Simulation summary

Crystal, Symmetry, Case, Theory, Remark, Result
InAlCl6, C2, +0.5% biaxial strain in the (001) plane, PET-MAD-S 1.6+D3(BJ) (machine-learned potential), -, lowest optical phonon at the zone centre (negative if imaginary) 83.01 cm⁻¹
Sr2Cu2Ag, Immm, -, PET-OMAD-S (machine-learned potential), -, lowest optical phonon at the zone centre (negative if imaginary) 80.44 cm⁻¹
CaInGeH, P3m1, -, vdW-DF3-opt2, -, lowest optical phonon at the zone centre (negative if imaginary) 126.3 cm⁻¹
VMoO2, #166, -, DFT (PBEsol), -, lowest optical phonon at the zone centre (negative if imaginary) 141.7 cm⁻¹
Hf3Ru2Fe, #123, -, MACE-MPA-0 (machine-learned potential), -, lowest optical phonon at the zone centre (negative if imaginary) 63.90 cm⁻¹
In2GaAlSb3As, P1, -1% biaxial strain in the (001) plane, r2SCAN meta-GGA, -, lowest optical phonon at the zone centre (negative if imaginary) 51.22 cm⁻¹
Li2ScBS4, #82, cell parameters taken from Li2AlBS4, HSE06 hybrid DFT, -, lowest optical phonon at the zone centre (negative if imaginary) 108.4 cm⁻¹
Pd2AuZn3, P4/mmm, -, r2SCAN meta-GGA, -, lowest optical phonon at the zone centre (negative if imaginary) 59.20 cm⁻¹
Rb5CuO2Te, #123, -, HISS, -, lowest optical phonon at the zone centre (negative if imaginary) 46.26 cm⁻¹
Hf2PtS5Se, #156, +2% strain applied along the [1-100] axis, r2SCAN+D3(BJ), -, lowest optical phonon at the zone centre (negative if imaginary) 20.71 cm⁻¹
HBr phase III, -, under 1 GPa pressure, vdW-DF-cx, -, lowest optical phonon at the zone centre (negative if imaginary) 57.43 cm⁻¹
RbAuC2, #123, -, r2SCAN meta-GGA, -, lowest optical phonon at the zone centre (negative if imaginary) 29.67 cm⁻¹; mean electronic relative permittivity 3.754; long-wavelength refractive index (mean over directions) 1.938; birefringence (extraordinary less ordinary index) 0.824
NiBi2, #12, +1.6% strain applied along the [001] axis, r2SCAN meta-GGA, -, lowest optical phonon at the zone centre (negative if imaginary) 47.70 cm⁻¹
Ga4BAs5, #82, -, r2SCAN meta-GGA, -, lowest optical phonon at the zone centre (negative if imaginary) 102.6 cm⁻¹; mean lattice thermal conductivity at 300 K 27.18 W/(m K); lattice thermal conductivity across the c axis at 300 K 26.84 W/(m K); lattice thermal conductivity along the c axis at 300 K 27.87 W/(m K); mean lattice thermal conductivity at 300 K with a single isotope of each element 27.74 W/(m K)
CsHgBiBr3Cl3, #1, -, DFT (PBEsol), doubtful: it relaxed to a cell whose proportions differ from the given one's by over 8%, lowest optical phonon at the zone centre (negative if imaginary) 19.54 cm⁻¹; mean electronic relative permittivity 3.433; long-wavelength refractive index (mean over directions) 1.853
Mg3CdSSeTe2, Cm, at 3 GPa, DFT (PBEsol), -, lowest optical phonon at the zone centre (negative if imaginary) 43.80 cm⁻¹; mean electronic relative permittivity 5.739; long-wavelength refractive index (mean over directions) 2.396
BaCuSn3, #107, -, BEEF-vdW, -, lowest optical phonon at the zone centre (negative if imaginary) 59.88 cm⁻¹
In2S3, R-3c, -0.5% biaxial strain in the (10-10) plane, DFT (PBEsol), -, lowest optical phonon at the zone centre (negative if imaginary) 62.24 cm⁻¹
Na3Ca3AsSb2, P-62m, -, HSE06 hybrid DFT, -, lowest optical phonon at the zone centre (negative if imaginary) 73.92 cm⁻¹
Nb5Cr, #65, under 20 GPa pressure, PET-OMat-S (machine-learned potential), -, lowest optical phonon at the zone centre (negative if imaginary) 132.7 cm⁻¹
GeSe, #166, -, DFT-LDA, -, lowest optical phonon at the zone centre (negative if imaginary) 75.88 cm⁻¹
MgBeSbH, P3m1, -, HSE12, -, lowest optical phonon at the zone centre (negative if imaginary) 61.07 cm⁻¹
wurtzite BeSe, P63mc, +1.5% shear strain between [1-100] and [11-20], r2SCAN meta-GGA, -, lowest optical phonon at the zone centre (negative if imaginary) 100.7 cm⁻¹; mean lattice thermal conductivity at 300 K 82.89 W/(m K); lattice thermal conductivity across the c axis at 300 K 83.39 W/(m K); lattice thermal conductivity along the c axis at 300 K 81.90 W/(m K); mean lattice thermal conductivity at 300 K with a single isotope of each element 190.7 W/(m K)
ordered In0.25Ga0.75N, #160, +0.75% [1-100]/[11-20] shear strain, HSE06 hybrid DFT, -, lowest optical phonon at the zone centre (negative if imaginary) 78.80 cm⁻¹